Calculated properties

With r²SCAN, we obtain for Ca$_5$Pt$_4$ (C2/m) (+1.5% biaxial strain parallel to (001)) a lattice parameter a of 10.76 Å, a length of lattice vector b of 4.382 Å, a c of 10.08 Å, a calculated density of 7.447 g/cc, an average nearest-neighbor distance of 2.836 Å and a minimum first-shell distance around Ca of 2.849 Å. Calculations on Co4Rh (I4/m) (at 16 GPa) with vdW-DF2 yield a volume of 11.6 Å^3/atom.